First-principles data

compound & symmetry & case & functional & result \\
\hline
tin platinum sulfide (SnPtS4) & - & 2D sheet, +3% uniaxial strain along a shortest lattice vector & DFT (PBEsol) & calculated Eg (direct) 1.649 eV \\
lead zirconium niobium oxide (Pb2ZrNbO6) & #225 & +0.75% shear strain between [110] and [001] & MACE-MPA-0 (machine-learned potential) & energy relative to the unstrained structure -18.89 meV per atom; shear stress 0.542 GPa \\